| Crystal | Symmetry | System | Method | Remark | Result | experiment |
|---|---|---|---|---|---|---|
| InVC2 | R3m | +1.5% biaxial strain in the (11-20) plane | DFT-PBEsol | - | strain normal to the (11-20) plane -1.349 % | - |
| orthorhombic ZnNi4O5 | Immm | +3% biaxial strain in the (001) plane, other dimensions held | DFT-PBE | - | mean distance to the nearest neighbour 2.133 Å; shortest distance from Ni to its first shell of neighbours 2.121 Å; longest distance from Ni to its first shell of neighbours 2.183 Å | - |
| 6H-ZnSe | - | +3% uniaxial strain along [1-100], other dimensions held | DFT-PBEsol | - | hole mass (harmonic mean over directions) 0.220 m_e; energy relative to the unstrained cell 5.761 meV/atom; uniaxial stress, positive in tension 3.051 GPa | unstrained ZnSe (phase not stated): hole mass = 0.6 m_e (300 K, zincblende and wurtzite not distinguished) |
| SrCu2As2 | P-3m1 | -2.4% biaxial strain in the (0001) plane | DFT-PBEsol | - | volume 19.7 Å³/atom | - |
| monoclinic Zn4Cd3MgO8 | Pm | +2.25% uniaxial strain along [001] | rSCAN | - | calculated smallest direct gap 0.671 eV | - |
| In2AlNSb2 | Cm | - | SevenNet-0 (machine-learned potential) | doubtful: it relaxed to a cell whose proportions differ from the given one's by over 8% | bulk modulus 46 GPa | - |
| trigonal ZnCd2SeTe2 | P3m1 | -0.75% biaxial strain in the (0001) plane | DFT-PBEsol | - | hole mass (harmonic mean over directions) 0.138 m_e; energy relative to the unstrained cell 1.040 meV/atom; mean in-plane stress, positive in tension -0.634 GPa | - |
| monoclinic TlFeOF3 | P21 | - | DFT-r2SCAN | - | magnetic moment 0.00 μB/atom | - |